Simulation summary

With RPBE + harmonic transition-state theory on rescaled r2SCAN geometries and vibrations, we obtain for Cl migration by the interstitial mechanism in TiAl (space group P4/mmm) (in the fastest direction, along [001], under 1 bar each of HCl and H2, as if the solution stayed dilute and no compound formed) (remark: not checked against measurements; run without spin, though r2SCAN would give the crystal moments) a log₁₀[Φ/(atoms m⁻¹ s⁻¹)] at 100 °C of -46.8, a log₁₀[Φ/(atoms m⁻¹ s⁻¹)] at 400 °C of -18.1 and a log₁₀[Φ/(atoms m⁻¹ s⁻¹)] at 800 °C of -4.6.
Calculations on an O atom (neighbours Zn at 2.00 Å (which has 4 O), Zn at 2.01 Å (4 O), Zn at 2.05 Å (4 O), Zn at 2.06 Å (4 O); 2.86 Å from the defect) at an O vacancy (charge +2; the missing O was bonded to 1 Ga and 3 Zn; nearest metals Zn at 2.2 Å, Zn at 2.4 Å, Zn at 2.8 Å, Ga at 2.9 Å and Ga at 3.1 Å) in amorphous Ga-Zn oxide (Ga:Zn = 1:5) with LAK with a full core hole on r2SCAN geometries (remark: such values missed their lab check; a learned potential made the glass; includes a lasting rearrangement of the glass) yield an O K-edge XAS onset shift vs. the same atom in the defect-free structure of 0.01 eV and a ΔE_centroid (O K-edge XAS, relative to the same atom without the defect) of -0.13 eV.
With B2GP-PLYP-D3(BJ)//ωB97X-D3(BJ), we obtain for the gas-phase dissociation LaCp2(SH) → LaCp(SH) + Cp (remark: not checked against measurements) a bond dissociation energy at 0 K of 4.65 eV.
Calculations on the reaction Rh(acac)(cod)* → Rh(cyclo[CCH2CH2CHCHCH2CH2CH])(acac)* + H* on Rh(211) precovered with 11.2 H per nm² (1.78 nm² cell, acac: acetylacetonate, cod: 1,5-cyclooctadiene) with RPBE//rev-vdW-DF2 (remark: the clean surface was searched harder than the layer; it binds differently on the clean surface; the top lies below the separated reactants or products) yield a transition-state energy relative to that on the clean surface, both referenced to the gas phase of 1.00 eV.
With DFT-r2SCAN, we obtain for a Ga atom (bonded to 5 O at 1.83 to 2.18 Å) in amorphous Ga-Zn oxide (Ga:Zn = 2:1) (defect-free, quenched sample 5) (remark: such values missed their lab check; a learned potential made the glass; the sign means little, as η is near 1) a ⁷¹Ga quadrupole coupling constant (C_Q) of 18.6 MHz and an asymmetry ηQ of the quadrupole coupling tensor of 0.91.
With CCSD(T)//ωB97X-D3(BJ), we obtain for the gas-phase ligand exchange SiH2Cl2 + SiH4 → SiH3Cl + SiH3Cl (remark: not checked against measurements) a molar reaction enthalpy ΔrH at T = 298 K of 7.3 kJ mol⁻¹.
Calculations on the band of the O-H stretch of OH bonded to Si (one mode per cell) at the reacting site after the step O-HfCl3* + tBuOH → O-HfCl2(OtBu)* + HCl (earlier: HfCl4 binds at O-H and loses Cl as HCl) on α-cristobalite SiO2(101) with 4.9 single silanols per nm² (1.6 nm² cell) with DFT-PBEsol (remark: not checked against measurements; the product may have lower forms; rough, from few k-points) yield a sum of the two in-plane components of the infrared intensity per cell of 440 km/mol.
With CCSD(T)//ωB97X-D3(BJ), we obtain for the gas-phase dissociative electron attachment e⁻ + SbPhCl2 → SbPhCl + Cl⁻ (remark: not checked against measurements) a thermodynamic threshold energy at 0 K of -0.16 eV.
Calculations on the gas-phase dissociative ionization e⁻ + Mo(C2Me2)(CO)5 → Mo(C2Me2)(CO)4⁺ + CO + 2 e⁻ (C2Me2: 2-butyne) with r2SCAN-D4//ωB97X-D3(BJ) (remark: not checked against measurements) yield a thermodynamic threshold energy at 0 K of 8.51 eV.
With r2SCAN+rVV10, we obtain for a monolayer of SnS-type Sn₂SSe whose upper sublayer holds Sn and S and whose lower sublayer holds Sn and Se (relaxed from a polar start) (remark: not checked against measurements) an effective charge per metal atom averaged over the polar displacement of 4.5 e.
Calculations on an O atom (bonded to 3 Ga; 2.83 Å from the defect) at an O vacancy holding one H (charge +1; as H on metal; the missing O was bonded to 3 Ga; nearest metals Ga at 1.8 Å, Ga at 2.1 Å, Ga at 2.4 Å, Ga at 3.2 Å and Ga at 3.5 Å) in non-crystalline Ga₂O₃ with DFT-r2SCAN (remark: such values missed their lab check; a learned potential made the glass) yield an oxygen-17 quadrupolar coupling C_Q of 4.22 MHz and an asymmetry ηQ of the quadrupole coupling tensor of 0.48.
Calculations on an In atom (bonded to 6 O; 3.90 Å from the defect) at an O vacancy holding one H (charge -1; as H on metal; the missing O was bonded to 1 In and 2 Zn; nearest metals Zn at 1.9 Å, Zn at 2.0 Å, In at 2.4 Å, In at 2.7 Å and Zn at 2.8 Å) in amorphous mixed oxide of indium, gallium and zinc in the atomic proportions 5:1:6 with HSE06 on r2SCAN geometries (remark: such values missed their lab check, which had only other elements; a learned potential made the glass; metals trap two of the electrons, and in HSE06 such forms are almost never as stable as charge +1) yield a C_Q (e²qQ/h) of ¹¹⁵In of 68 MHz.
With DFT-HSE06, we obtain for N_O point defect close to the interface of amorphous Al₂O₃ on amorphous InGaZnO₄ (2.7 Å into the amorphous InGaZnO4 from interface 2, at a site bonded to 1 Ga + 2 In + 1 Zn) (remark: one site in one model) a total spin magnetisation in charge state +1 of 0.00 μB, a N–O bond length, the shortest bond of the N atom, in charge state +1 of 1.440 Å and a partial charge of the nitrogen atom from intrinsic atomic orbitals, charge state +1 of -0.52 e.
With DFT-PBEsol, we obtain for a 16-formula-unit rock-salt MgO cell with 1 Hf on the Mg sublattice and 1 empty Mg site (lowest arrangement found, stress-free, space group I4/mmm, pseudocubic axes a ≤ b ≤ c) (remark: the same calculation in PBEsol on the r2SCAN+rVV10 structure missed its lab check) an ε∞,aa of 3.31, an electronic dielectric constant ε∞ along b of 3.31 and a high-frequency dielectric constant along c of 3.31.
With r2SCAN+rVV10, we obtain for the etch step (*Ge)2(*GeH)Ge(OH) + HF(g) → (*Ge)2GeF(OH) + *GeH2 (HF breaking the Ge-Ge dimer bond) on (OH + H)/Ge(100)-(2×1) (one pair on each dimer, every OH on the same side of the row) (at the Ge that starts bonded to O at 1.80, Ge at 2.44, Ge at 2.45 and Ge at 2.51 Å, whose 2.51 Å bond breaks, 1.28 nm² cell) a newly formed Ge–F bond distance in the product state of 1.77 Å and a newly formed Ge–H bond distance in the product state of 1.52 Å.
With DFT-HSE06, we obtain for a Cr atom occupying a Sn lattice site in rutile SnO₂ (space group P4₂/mnm) (charge -1, spin 3/2, about D2h symmetry, nucleus: Sn with 6 O at 2.03 to 2.09 Å, 3.68 Å from the atom with the most spin, mean of 4 alike) a Voronoi spin population of the atom of 0.002 electrons, an atomic s spin population ρs (PAW sphere) of 0.001 electrons and a p-projected spin magnetization within the atom's PAW sphere of 0.001 electrons.
With r2SCAN-D4//ωB97X-D3(BJ), we obtain for the gas-phase protolysis NbHCl4 + H2 → NbH2Cl3 + HCl (remark: the same calculation in ωB97M-V missed its lab check on activation energies; the saddle lies below the separated products) a H(TS) − H(separated reactants) at 298 K on the singlet (S = 0) surface of 122.8 kJ mol⁻¹.
Calculations on an O atom (bonded to 1 In, 1 Ga and 1 Zn; 3.45 Å from the defect) at interstitial H (charge -1; as H on metal; nearest metals Zn at 1.6 Å, In at 2.0 Å, In at 2.7 Å, Ga at 3.1 Å and In at 3.4 Å) in amorphous mixed oxide of indium, gallium and zinc in the atomic proportions 3:1:1 with HSE06 on r2SCAN geometries (remark: such values missed their lab check; a learned potential made the glass; usually not the lowest form at this charge) yield an oxygen-17 quadrupolar coupling C_Q of 5.56 MHz.
Calculations on a Ge dangling bond (backed by three Ge) near the interface of GeO2 on Ge(001) (1.5 Å into the Ge from interface 2, total charge 0, reaction: Ge• + NH3 → Ge-NH2 + H) with RPBE + transition-state theory with a kT/h prefactor (remark: one path at one site in one model; the bonds that change differ from those named; the released atom ends up bonded, not free; an end point may not be fully relaxed; may include a change elsewhere in the stack; not checked against measurements) yield a log10 of the ZPE-corrected reverse rate constant in s⁻¹ at 125 °C of 2.4 and a log10 of the ZPE-corrected reverse rate constant in s⁻¹ at 400 °C of 6.9.
Calculations on Hf on La's site next to Hf on La's site in hexagonal La2O3 (space group P-3m1) (charge +1, spin 1/2, about C1 symmetry) with PBEsol on HSE06 geometries (remark: this charge is never the stable one) yield a net unpaired spin on all hafnium atoms combined of 0.12 electrons, a net unpaired spin on all lanthanum atoms combined of 0.46 electrons and a net unpaired spin on all oxygen atoms combined of 0.43 electrons.
Calculations on a single Zn adatom on monolayer MoSe2 (unreacted with the surface) with rev-vdW-DF2 (remark: the same calculation in r2SCAN+rVV10 missed its lab check) yield a binding energy relative to the free atom (positive = bound) of 0.16 eV.
With r2SCAN+rVV10 on rescaled r2SCAN geometries, we obtain for a H interstitial in tantalum nitride (Ta₄N₅) (space group I4/m) (another low site, H next to 1 N, 1.22 Å from the nearest ideal N site) (remark: not checked against measurements) a ZPE-uncorrected site energy measured from the r2SCAN-preferred hydrogen site (1-fold coordinated by nitrogen) of 0.00 eV.
Calculations on the band of the Si-O stretch of O bonded to two Al and Si (one mode per cell) at the reacting site after the step O-H* + O-SiMe2(NMe2)* → (O)2SiMe2* + HNMe2 (earlier: SiMe2(NMe2)2 binds at O-H and loses NMe2 as HNMe2) on (0001)-oriented α-Al₂O₃ with a hydroxylated surface (15.3 bridging OH sites/nm²) (1.4 nm² cell) with r2SCAN+rVV10 (remark: the product may have lower forms) yield an average length of the stretching bonds of 1.648 Å, a bond-projected interatomic force constant in Cartesian coordinates of 22.4 eV/Å² and a fraction of the band's vibrational character from the assigned motion of 59 %.
With r2SCAN with a full core hole, we obtain for the O atom (of those within 4 Å) whose 1s level changes most at an O vacancy (charge +2) in amorphous InGaZnO4 of low density (5.24 g/cm³) (remark: such values missed their lab check; a learned potential made the glass; some sites aren't minima in HSE06; most sites include a lasting rearrangement of the glass) a site-averaged oxygen K-edge X-ray absorption centroid shift (35 sites, each referenced to the same atom without the defect) of -0.12 eV, an O K-edge absorption centroid shift relative to the same atom without the defect, minimum over 35 sites of -0.65 eV, a maximum signed shift among 35 sites of the O K-edge NEXAFS centroid from that of the same atom in the defect-free cell of 0.41 eV, a 1σ(ΔE_centroid) for O K-edge absorption over 35 sites of 0.26 eV, an O K-edge absorption centroid shift relative to the same atom without the defect, averaged over the 3 sites coordinated by 1 Ga and 2 Zn of -0.10 eV and an O K-edge absorption centroid shift relative to the same atom without the defect, averaged over the 3 sites coordinated by 2 In and 1 Ga of -0.13 eV.